Computed values

Er3B5O12 [Pmna]
functional: DFT-r2SCAN
m*_DOS (electrons): 1.4 mₑ
effective density of states for electrons at T = 300 K: 4.3e+19 cm⁻³
energy of the next conduction band above the lowest one: 0.06 eV
effective mass of holes: 5.3 mₑ
effective hole mass for density of states calculations: 7.3 mₑ
300 K effective density of valence-band states NV: 4.9e+20 cm⁻³

NpRbCl6 [P-31c, #163]
functional: r²SCAN+rVV10
m*_DOS (electrons): 10 mₑ
effective density of states for electrons at T = 300 K: 8.3e+20 cm⁻³
energy separation to the next conduction band of the same spin: 0.00 eV
effective hole mass for density of states calculations: 25 mₑ
300 K effective density of valence-band states NV: 3.1e+21 cm⁻³
ΔE to next VB (same spin): 0.32 eV

Ga5Ac3PbO14 [P321, #150]
functional: DFT-r2SCAN
m*_DOS (electrons): 0.47 mₑ
effective density of states for electrons at T = 300 K: 8e+18 cm⁻³
energy of the next conduction band above the lowest one: 2.33 eV
effective mass of holes: 3.9 mₑ
effective hole mass for density of states calculations: 5.9 mₑ
300 K effective density of valence-band states NV: 3.6e+20 cm⁻³

CrCl3·6H2O [R-3c]
functional: r²SCAN+U+rVV10
m*_DOS (electrons): 10 mₑ
effective density of states for electrons at T = 300 K: 8.5e+20 cm⁻³
energy separation to the next conduction band of the same spin: 0.00 eV
separation between the spin-up and spin-down conduction band minima: 0.56 eV
effective mass of holes: 5.3 mₑ
effective hole mass for density of states calculations: 8.3 mₑ

NbKFr2Te4 [I-42m, #121]
functional: r²SCAN+rVV10
m*_DOS (electrons): 0.96 mₑ
effective density of states for electrons at T = 300 K: 2.4e+19 cm⁻³
energy of the next conduction band above the lowest one: 0.03 eV
effective mass of holes: 1.2 mₑ
effective hole mass for density of states calculations: 1.9 mₑ
300 K effective density of valence-band states NV: 6.8e+19 cm⁻³

K3Ca(CO3)(PO4) [P21/m]
functional: DFT-r2SCAN
m*_DOS (electrons): 0.63 mₑ
effective density of states for electrons at T = 300 K: 1.2e+19 cm⁻³
energy of the next conduction band above the lowest one: 1.22 eV
effective mass of holes: 22 mₑ
effective hole mass for density of states calculations: 23 mₑ
300 K effective density of valence-band states NV: 2.7e+21 cm⁻³

Sr2InTiS5 [Cmc21]
functional: DFT-r2SCAN
m*_DOS (electrons): 14 mₑ
effective density of states for electrons at T = 300 K: 1.3e+21 cm⁻³
energy separation to the next conduction band of the same spin: 0.18 eV
effective mass of holes: 9.4 mₑ
effective hole mass for density of states calculations: 13 mₑ
300 K effective density of valence-band states NV: 1.2e+21 cm⁻³

Hg2CaK3F9 [P-3m1, #164]
functional: DFT-r2SCAN
m*_DOS (electrons): 0.58 mₑ
effective density of states for electrons at T = 300 K: 1.1e+19 cm⁻³
energy of the next conduction band above the lowest one: 2.26 eV
effective mass of holes: 2.3 mₑ
effective hole mass for density of states calculations: 10 mₑ
300 K effective density of valence-band states NV: 8.5e+20 cm⁻³

C5H3N3O2 [P21/c]
functional: r²SCAN+rVV10
m*_DOS (electrons): 2.2 mₑ
effective density of states for electrons at T = 300 K: 7.9e+19 cm⁻³
energy of the next conduction band above the lowest one: 0.16 eV
effective mass of holes: 3.4 mₑ
effective hole mass for density of states calculations: 3.7 mₑ
300 K effective density of valence-band states NV: 1.8e+20 cm⁻³

In4Se3S [P63mc, #186]
functional: r²SCAN+rVV10
m*_DOS (electrons): 0.14 mₑ
effective density of states for electrons at T = 300 K: 1.3e+18 cm⁻³
energy of the next conduction band above the lowest one: 0.33 eV
effective mass of holes: 0.35 mₑ
effective hole mass for density of states calculations: 0.80 mₑ
300 K effective density of valence-band states NV: 1.8e+19 cm⁻³

Na3B3O8H4 [Cc, #9]
functional: DFT-r2SCAN
m*_DOS (electrons): 0.55 mₑ
effective density of states for electrons at T = 300 K: 1e+19 cm⁻³
energy of the next conduction band above the lowest one: 2.12 eV
effective mass of holes: 14 mₑ
effective hole mass for density of states calculations: 16 mₑ
300 K effective density of valence-band states NV: 1.5e+21 cm⁻³

C9H12ClCuN5O6 [P-1, #2]
functional: r²SCAN+rVV10
m*_DOS (electrons): 3.6 mₑ
effective density of states for electrons at T = 300 K: 1.7e+20 cm⁻³
energy separation to the next conduction band of the same spin: 0.03 eV
separation between the spin-up and spin-down conduction band minima: 0.09 eV
effective hole mass for density of states calculations: 16 mₑ
300 K effective density of valence-band states NV: 1.6e+21 cm⁻³

pyridine iodine monochloride [P21/m, #11]
functional: r²SCAN+rVV10
m*_DOS (electrons): 6.9 mₑ
effective density of states for electrons at T = 300 K: 4.5e+20 cm⁻³
energy of the next conduction band above the lowest one: 0.00 eV
effective mass of holes: 6.6 mₑ
effective hole mass for density of states calculations: 7.4 mₑ
300 K effective density of valence-band states NV: 5e+20 cm⁻³

UCa5N4 [C2/m, #12]
functional: DFT-r2SCAN
m*_DOS (electrons): 5.8 mₑ
effective density of states for electrons at T = 300 K: 3.5e+20 cm⁻³
energy separation to the next conduction band of the same spin: 0.00 eV
effective mass of holes: 5.5 mₑ
effective hole mass for density of states calculations: 6.1 mₑ
300 K effective density of valence-band states NV: 3.8e+20 cm⁻³

AgSeO4 [C2/c]
functional: DFT-r2SCAN
m*_DOS (electrons): 6.1 mₑ
effective density of states for electrons at T = 300 K: 3.8e+20 cm⁻³
energy separation to the next conduction band of the same spin: 0.04 eV
separation between the spin-up and spin-down conduction band minima: 2.08 eV
effective mass of holes: 2.4 mₑ
effective hole mass for density of states calculations: 1.5 mₑ

CrMnY2O6 [P21/c, #14]
functional: r²SCAN+U
m*_DOS (electrons): 4.5 mₑ
effective density of states for electrons at T = 300 K: 2.4e+20 cm⁻³
energy separation to the next conduction band of the same spin: 0.00 eV
effective mass of holes: 2.8 mₑ
effective hole mass for density of states calculations: 6.0 mₑ
300 K effective density of valence-band states NV: 3.7e+20 cm⁻³

MoTaZn2O6 [P21/m, #11]
functional: r²SCAN+U
m*_DOS (electrons): 1.6 mₑ
effective density of states for electrons at T = 300 K: 5.1e+19 cm⁻³
energy separation to the next conduction band of the same spin: 0.01 eV
effective mass of holes: 6.2 mₑ
effective hole mass for density of states calculations: 13 mₑ
300 K effective density of valence-band states NV: 1.2e+21 cm⁻³

MoHfGaO6 [P42nm, #102]
functional: r²SCAN+U
m*_DOS (electrons): 11 mₑ
effective density of states for electrons at T = 300 K: 9e+20 cm⁻³
energy separation to the next conduction band of the same spin: 0.07 eV
effective mass of holes: 6.0 mₑ
effective hole mass for density of states calculations: 9.9 mₑ
300 K effective density of valence-band states NV: 7.9e+20 cm⁻³

RbIrF6 [R-3m]
functional: DFT-r2SCAN
m*_DOS (electrons): 41 mₑ
effective density of states for electrons at T = 300 K: 6.5e+21 cm⁻³
energy separation to the next conduction band of the same spin: 0.00 eV
effective hole mass for density of states calculations: 41 mₑ
300 K effective density of valence-band states NV: 6.5e+21 cm⁻³
ΔE to next VB (same spin): 0.52 eV

Rb2NaFeF6 [Fm-3m]
functional: r²SCAN+U
m*_DOS (electrons): 32 mₑ
effective density of states for electrons at T = 300 K: 4.5e+21 cm⁻³
energy separation to the next conduction band of the same spin: 0.00 eV
effective mass of holes: 10 mₑ
effective hole mass for density of states calculations: 10 mₑ
300 K effective density of valence-band states NV: 8.1e+20 cm⁻³

CsNaCuAs [P21/m]
functional: r²SCAN+rVV10
m*_DOS (electrons): 0.38 mₑ
effective density of states for electrons at T = 300 K: 6e+18 cm⁻³
energy of the next conduction band above the lowest one: 0.26 eV
effective mass of holes: 1.1 mₑ
effective hole mass for density of states calculations: 1.1 mₑ
300 K effective density of valence-band states NV: 3e+19 cm⁻³

YScO3 [Ibca]
functional: DFT-r2SCAN
m*_DOS (electrons): 0.89 mₑ
effective density of states for electrons at T = 300 K: 2.1e+19 cm⁻³
energy of the next conduction band above the lowest one: 0.22 eV
effective mass of holes: 3.6 mₑ
effective hole mass for density of states calculations: 7.6 mₑ
300 K effective density of valence-band states NV: 5.3e+20 cm⁻³

C6H8O2 [C2/m, #12]
functional: r²SCAN+rVV10
m*_DOS (electrons): 1.1 mₑ
effective density of states for electrons at T = 300 K: 3.1e+19 cm⁻³
energy of the next conduction band above the lowest one: 0.14 eV
effective mass of holes: 9.9 mₑ
effective hole mass for density of states calculations: 16 mₑ
300 K effective density of valence-band states NV: 1.6e+21 cm⁻³

TiHfCaSrO6 [F-43m, #216]
functional: DFT-r2SCAN
m*_DOS (electrons): 2.4 mₑ
effective density of states for electrons at T = 300 K: 9.1e+19 cm⁻³
energy of the next conduction band above the lowest one: 0.00 eV
effective mass of holes: 1.9 mₑ
effective hole mass for density of states calculations: 5.5 mₑ
300 K effective density of valence-band states NV: 3.2e+20 cm⁻³